First-principles data

- N on S's site in free-standing monolayer 2H-MoS2: dielectric-dependent range-separated hybrid r2SCAN (remark: such values missed their lab check) transition level above valence band (+1/0) 0.28 eV, transition level below conduction band (+1/0) 2.48 eV, transition level relative to the vacuum level (+1/0) -6.38 eV, transition level above valence band (0/-1) 1.39 eV, transition level below conduction band (0/-1) 1.36 eV, transition level relative to the vacuum level (0/-1) -5.26 eV
- diamond cubic Si (Fd-3m), Sn-C pair (Sn_Si–C_i), lowest formation energy configuration for each q: HSE transition level above the valence band top at a hydrostatic volume change of -1.5% (0/-1) 1.040 eV, transition level above the valence band top at a hydrostatic volume change of +1.5% (0/-1) 1.063 eV, transition level above the valence band top at -1% strain under uniaxial stress along [110] in the most favourable orientation (0/-1) 0.975 eV, transition level above the valence band top at +1% strain under uniaxial stress along [110] in the most favourable orientation (0/-1) 1.037 eV